Calculated properties

formula, symmetry, system, experimental value, functional, remark, result
tetragonal Pd8Au, "I4/mmm, #139", "(100) surface, 12.4 Å thick layer", -, HSEsol, doubtful, electronic DOS in a window of about ±0.2 eV centered on the Fermi energy 1.194 states/eV per atom
SrMg5In6, -, "film, in (010) orientation,, ~7 Å slab cut parallel to {110} of the tetragonal parent structure, with Sn occupying the outermost In sites", -, MGGAC, doubtful, electronic DOS in a window of about ±0.2 eV centered on the Fermi energy 0.520 states/eV per atom
orthorhombic Zr5TiZn6, "Cmmm, #65", "(010) surface, 20.7 Å thick layer", -, DFT-PBEsol, -, electronic DOS in a window of about ±0.2 eV centered on the Fermi energy 0.612 states/eV per atom
BaPt4Si4, -, "film, in (100) orientation,, ~13 Å thick, indexed on the ordered crystal's axes", -, DFT (LDA), -, electronic DOS in a window of about ±0.2 eV centered on the Fermi energy 0.353 states/eV per atom
tetragonal UAsS, "P4/nmm, #129", -, "ordered moment 1.2 μB (ZrSiS type, for U)", DFT (LDA), -, electronic DOS in a window of about ±0.2 eV centered on the Fermi energy 1.727 states/eV per atom; spin polarization near E_F 74.07 %; largest on-site spin moment 1.792 Bohr magnetons
Pd8AgZn2, -, "(010) film, about 10 Å thick (on the ordered crystal's own axes), with Pt for the outermost Pd", -, DFT-PBEsol, -, electronic DOS in a window of about ±0.2 eV centered on the Fermi energy 1.146 states/eV per atom
tetragonal FeIr5In4, "P4/mmm, #123", "(101) surface, 11.9 Å thick layer", -, DFT-HSE06, -, electronic DOS in a window of about ±0.2 eV centered on the Fermi energy 0.355 states/eV per atom; spin polarization near E_F -10.63 %; largest on-site spin moment 3.607 Bohr magnetons
Sc2BiO2, I4/mmm, "(101) surface, 7.0 Å film", -, DFT-HSE06, doubtful, electronic DOS in a window of about ±0.2 eV centered on the Fermi energy 0.184 states/eV per atom
monoclinic Ta3GeSi5, "C2, #5", "(001) surface, 6.6 Å thick layer", -, DFT-r2SCAN, -, electronic DOS in a window of about ±0.2 eV centered on the Fermi energy 0.628 states/eV per atom
orthorhombic Nb, "Cccm, #66", "(001) surface, 21.6 Å thick layer", -, DFT-r2SCAN, -, electronic DOS in a window of about ±0.2 eV centered on the Fermi energy 1.083 states/eV per atom
Sc4Ru3Si, -, "(110) film, about 9 Å thick (on the ordered crystal's own axes)", -, DFT-HSE06, -, electronic DOS in a window of about ±0.2 eV centered on the Fermi energy 0.536 states/eV per atom
cubic VCr2Mn, "F-43m, #216", "(110) surface, 8.0 Å thick layer", -, DFT-PBEsol, doubtful, electronic DOS in a window of about ±0.2 eV centered on the Fermi energy 0.930 states/eV per atom; spin polarization near E_F 2.18 %; largest on-site spin moment 1.245 Bohr magnetons
orthorhombic CoNiSi, "Pnma, #62", "(110) surface, 7.3 Å thick layer", -, DFT-HSE06, -, electronic DOS in a window of about ±0.2 eV centered on the Fermi energy 0.169 states/eV per atom; spin polarization near E_F 61.07 %; largest on-site spin moment 1.775 Bohr magnetons
orthorhombic FeN2, "Pnnm, #58", "(010) surface, 11.4 Å thick layer", -, DFT (LDA), -, electronic DOS in a window of about ±0.2 eV centered on the Fermi energy 0.682 states/eV per atom
Nb2IrAl3, -, "film, in (10-10) orientation,, ~9 Å thick, indexed on the ordered crystal's axes", -, HISS, -, electronic DOS in a window of about ±0.2 eV centered on the Fermi energy 0.343 states/eV per atom
tetragonal TaRh2Al, "I4/mmm, #139", "(100) surface, 10.1 Å thick layer", -, mBEEF, -, electronic DOS in a window of about ±0.2 eV centered on the Fermi energy 0.608 states/eV per atom
monoclinic Ba3Zn4Ge2, "C2/m, #12", "(110) surface, 12.4 Å thick layer", -, r2SCAN+SOC, -, electronic DOS in a window of about ±0.2 eV centered on the Fermi energy 0.588 states/eV per atom
BaNi2Ga2, I4/mmm, -, -, MS0, -, electronic DOS in a window of about ±0.2 eV centered on the Fermi energy 0.611 states/eV per atom
tetragonal HfTi4N4, "I4/m, #87", "(001) surface, 8.4 Å thick layer", -, DFT-PBEsol, -, electronic DOS in a window of about ±0.2 eV centered on the Fermi energy 0.444 states/eV per atom
tetragonal AuIn8, "I4/mmm, #139", "(100) surface, 9.8 Å thick layer", -, DFT-r2SCAN, -, electronic DOS in a window of about ±0.2 eV centered on the Fermi energy 0.354 states/eV per atom
hexagonal Sm2O3, "P-3m1, #164", "(0001) surface, 5.8 Å thick layer", -, PBEsol+SOC, -, electronic DOS in a window of about ±0.2 eV centered on the Fermi energy 2.960 states/eV per atom; largest on-site spin moment 4.997 Bohr magnetons; maximum absolute local orbital moment 1.908 Bohr magnetons
CaZnGe, P63/mmc, "(11-20) surface, 4.2 Å film", -, vdW-DF3-opt1, doubtful, electronic DOS in a window of about ±0.2 eV centered on the Fermi energy 0.195 states/eV per atom
tetragonal CaMg2Cu4, "I4/mmm, #139", "(100) surface, 6.6 Å thick layer", -, DFT (LDA), doubtful, electronic DOS in a window of about ±0.2 eV centered on the Fermi energy 0.493 states/eV per atom
orthorhombic TaIr5, "Cmmm, #65", "(100) surface, 7.7 Å thick layer", -, MS0, -, electronic DOS in a window of about ±0.2 eV centered on the Fermi energy 1.101 states/eV per atom
tetragonal FeCuO, "P4/nmm, #129", "2D form, layer count 1", -, DFT-HSE06, not the ground state, electronic DOS in a window of about ±0.2 eV centered on the Fermi energy 0.247 states/eV per atom; spin polarization near E_F -41.46 %; largest on-site spin moment 3.744 Bohr magnetons
rhombohedral V4W, "R-3m, #166", -, -, DFT-PBEsol, -, electronic DOS in a window of about ±0.2 eV centered on the Fermi energy 1.415 states/eV per atom; Hill-averaged shear modulus G_H 55.19 GPa; VRH-averaged elastic modulus E 152.8 GPa; c11 288.4 GPa; c12 181.0 GPa; c13 188.3 GPa
tetragonal Sc5Ru4Rh, "P4/mmm, #123", "(110) surface, 6.7 Å thick layer", -, optB88-vdW, -, electronic DOS in a window of about ±0.2 eV centered on the Fermi energy 1.035 states/eV per atom
Ni2AgSi, -, "film, in (110) orientation,, ca. 8 Å thick, in the ordered crystal's own setting, outermost Ag sites occupied by Cu", -, DFT-HSE06, -, electronic DOS in a window of about ±0.2 eV centered on the Fermi energy 0.262 states/eV per atom
orthorhombic TiMo, "Pmmn, #59", "(100) surface, 11.1 Å thick layer", -, DFT-r2SCAN, -, electronic DOS in a window of about ±0.2 eV centered on the Fermi energy 1.225 states/eV per atom
Sc6SiSe5, C2/m, "(010) surface, 17.2 Å film", -, TM, -, electronic DOS in a window of about ±0.2 eV centered on the Fermi energy 0.576 states/eV per atom
tetragonal Nb2Au3, "I4/mmm, #139", -, -, HSEsol, -, electronic DOS in a window of about ±0.2 eV centered on the Fermi energy 0.543 states/eV per atom
monoclinic MgAg8Sn2, "C2/m, #12", "(110) surface, 7.9 Å thick layer", -, DFT-r2SCAN, -, electronic DOS in a window of about ±0.2 eV centered on the Fermi energy 0.405 states/eV per atom